| Compound | Space group | System | Method | Remark | ΔE_sub [eV] |
|---|---|---|---|---|---|
| LaZnIn | No. 186 | Pb_In center, 1 in 8 | DFT (r2SCAN) | - | 0.04 |
| Ta₂WN₃ | No. 157 | Nb_Ta center, 1 in 12 | DFT (r2SCAN) | doubtful: the cell's symmetry or starting geometry may have kept it from a lower structure | -0.16 |
| cubic In₂Ge₂O₇ | - | Y_In center, 1 in 8 | MACE-MPA-0 (machine-learned potential) | - | -5.39 |
| Co₇Cu | No. 225 | Ag_Cu center, 1 in 4 | DFT-PBEsol | - | 1.17 |
| Sb2Se2Te | R3m | I substituting for Se (6-fold site), 1 in 14 | rVV10 | - | 0.21 |
| Mg₅Zn | No. 47 | Cd_Zn center, 1 in 12 | hybrid DFT (HSE06) | - | -0.04 |
| delafossite CuInO2 | R-3m | Ti substituting for Cu, 1 in 7 | SOGGA | - | -0.63 |
| ScAgSnS₄ | No. 74 | Cl_S center (next to 1 Ag, 1 Sc and 2 Sn), 1 in 16 | PET-MAD-S 1.6 (machine-learned potential) | - | -0.82 |
| V2TiMoO8 | Cmm2 | N substituting for O (site 3 of 4), 1 in 16 | DFT (r2SCAN) | - | 3.43 |
| Ag₄Sn₂Se₅ | No. 12 | Ga_Sn center, 1 in 6 | PET-OMAD-S (machine-learned potential) | - | 0.25 |
| wolframite-type ScNbO₄ | No. 13 | As_Sc center, 1 in 4 | PET-OMat-S (machine-learned potential) | - | 6.89 |
| TiS3 | P21/m | Y substituting for Ti, 1 in 8 | DFT (r2SCAN) | doubtful: it includes the strain energy of another functional's geometry | -0.45 |
| Ca2ZnNAs | P4/mmm | Sb substituting for As, 1 in 6 | hybrid DFT (HSE06) | - | 0.38 |
| In₅Sn₃ | No. 123 | Si_In center (site 1 of 3), 1 in 20 | DFT (r2SCAN) | doubtful | 1.22 |
| Ag₂Bi₂O₂SSe | No. 99 | Pb_Bi center (site 2 of 2), 1 in 8 | HSE06+D3(BJ) | - | 0.76 |
| MgTi₂Nb | No. 123 | Zr_Ti center, 1 in 16 | DFT (r2SCAN) | - | 0.06 |
| rocksalt PbSe | - | Li_Pb center, 1 in 16 | hybrid DFT (HSE06) | - | -0.12 |
| Fe₃Co₄NiB₄ | No. 35 | Ag_Fe center (next to 4 B, 8 Co, 1 Fe and 2 Ni), 1 in 9 | hybrid DFT (HSE06) | doubtful: it includes the strain energy of another functional's geometry | 2.83 |
| Pt₇Cu | No. 225 | Pb_Cu center, 1 in 4 | optB86b-vdW | doubtful: it includes the strain energy of another functional's geometry | 0.40 |
| MgCd₂Te₃ | No. 156 | Sb_Te center (site 5 of 6), 1 in 18 | hybrid DFT (HSE06) | doubtful: it includes the strain energy of another functional's geometry | 2.64 |
| BaI₂O₆ | No. 15 | Cl_O center (site 3 of 3), 1 in 24 | DFT-PBEsol | doubtful | 1.98 |
| wurtzite AlN | - | Ag_Al center, 1 in 36 | DFT-PBEsol | - | 7.74 |
| Ag₂CdZn₃Ga₂S₈ | No. 1 | Cl_S center (site 2 of 8), 1 in 16 | r2SCAN+D3(BJ)-ATM | - | 1.32 |
| HgTe | F-43m | Ge substituting for Hg, 1 in 16 | DFT (r2SCAN) | - | 1.08 |